| crystal | space group | system | method | lowest q = 0 optical phonon frequency ν_opt (minus sign if imaginary) [cm^-1] |
|---|---|---|---|---|
| BaSrAu4 | Immm | - | r2SCAN | 17.23 |
| CIN | #160 | under 1 GPa | PET-MAD-S 1.6+D3(BJ) (machine-learned potential) | 134.8 |